Calculated properties

Formula & Symmetry & Method & Formation enthalpy [eV/atom] \\
\hline
Al3Ga2O8 & #12 & r2SCAN meta-GGA & -2.66 \\